DFT-r2SCAN gives TaNbPd in P4/nmm an a of 3.291 angstrom, a c-axis lattice parameter of 9.389 angstrom, a D_calc of 12.42 g/cc, an avg. NN distance rNN of 2.748 angstrom, a shortest bond length from Nb to its first coordination sphere of 2.815 angstrom and a longest Nb bond length in the first coordination shell of 3.291 angstrom.
DFT-PBEsol gives Ba2OPo in P4/nmm an electron effective mass m* of 0.33 m0.
SG4 gives C20H10N4O2 in P-1 (at 4 GPa) an electron effective mass m* of 1.30 m0.
PET-OMat-S (machine-learned potential) gives Ca2CuRh3 in R-3m a lowest zone-centre optic mode frequency (negative when imaginary) of 95.61 cm-1.
DFT-HSE06 predicts that Mg2Cd2S3Se in Cmm2 has a formation energy per atom of -1.1 eV per atom.
r2SCAN+D3(BJ) predicts that C6H8N2O3 in C2/c (at 1.5 GPa) (remark: doubtful) has an electron effective mass m* of 3.93 m0.
rVV10 predicts that C6Cl2N4S2 in P2_1/c (at 6 GPa) has an electron effective mass m* of 1.21 m0.
rVV10 predicts that C6H5IN2 in P-1 has a GH of 3.92 GPa, a Young's modulus (Voigt–Reuss–Hill average) of 10.24 GPa and a Poisson's ratio νH in the Hill approximation of 0.305.
DFT-PBEsol gives ordered ZrTe0.5Se0.5 in P-6m2 a N(E) within ~0.2 eV of EF of 0.354 states/eV per atom and a ⟨vF⟩ of 3.590 10⁵ m/s.
WC predicts that Zr4PtCu in I422 (+2% biaxial strain in the (100) plane, other dimensions held) has a N(E) within ~0.2 eV of EF of 1.196 states/eV per atom.
DFT-HSE06 predicts that Sn2ZnO2Cl2 in C2/m has a calculated bandgap of 3.0 eV.
HSE06+D3 predicts that AsH4Br in P4/nmm has a D_calc of 3.163 g/cc, an avg. NN distance rNN of 1.671 angstrom, an a of 6.166 angstrom, a c-axis lattice parameter of 4.387 angstrom and a ⟨d⟩ from the As site to its 4 NNs of 1.498 angstrom.
WC gives ordered Sc0.5In0.5N in P3m1 (-3.6% uniaxial strain along [0001]) a calculated Eg (direct) of 0.844 eV.
vdW-DF2 predicts that ZrSeTe in P2/m has a N(E) within ~0.4 eV of EF of 0.228 states/eV per atom.
G0W0+BSE gives Ca2MgO3 in P-3m1 a binding energy of the lowest zero-momentum exciton of 0.898 eV and a refractive index at λ = 589 nm from the Bethe–Salpeter equation of 1.852.
DFT-HSE06 predicts that V4Rh4As3P in Pm (on the lattice of Nb4Rh4As3P) has a N(E) within ~0.4 eV of EF of 0.325 states/eV per atom, a spin polarisation in the vicinity of the Fermi level of -14.19 % and a largest local spin magnetic moment μ_spin of 2.321 Bohr magnetons.